DFT results

[r2SCAN] AuCu3-type ThSn3 [Pm-3m, No. 221]: enthalpy of formation = -0.4 eV per atom
[r2SCAN] Ca8CuAu2 [Cm, No. 8]: enthalpy of formation = -0.3 eV per atom
[r2SCAN] YCo4B4 [P42/n, No. 86]: enthalpy of formation = -0.4 eV per atom
[r2SCAN] Ba2Bi2CuZnF14 [C2/c, No. 15]: enthalpy of formation = -2.9 eV per atom
[r2SCAN] HfGa2Ge [I4/mmm]: enthalpy of formation = -0.3 eV per atom
[r2SCAN] SrLa2SnC [P4/mmm, No. 123]: enthalpy of formation = -0.5 eV per atom
[r2SCAN] TiPd3Sn [Cmcm, No. 63]: enthalpy of formation = -0.6 eV per atom
[r2SCAN] Sr4ZnIr3O12 [P-1]: enthalpy of formation = -1.9 eV per atom
[r2SCAN] VPd4Pt4 [I4/mmm]: enthalpy of formation = -0.3 eV per atom
[r2SCAN] Ni5Cu2Sb [I4/mmm, No. 139]: enthalpy of formation = 0.0 eV per atom
[r2SCAN] Ti5P3 [Pnma, No. 62]: enthalpy of formation = -1.2 eV per atom
[r2SCAN] Cs2SrHgF6 [Fm-3m]: enthalpy of formation = -2.9 eV per atom
[r2SCAN] Rh3Ir7 [C2/m]: enthalpy of formation = 0.0 eV per atom
[r2SCAN] K2Pd(NO3)4 [P21/c, No. 14]: enthalpy of formation = -0.7 eV per atom
[r2SCAN+rVV10] RbCdGeP2 [P-1]: enthalpy of formation = -0.4 eV per atom
[r2SCAN] LaIrIn3 [Pnma, No. 62]: enthalpy of formation = -0.6 eV per atom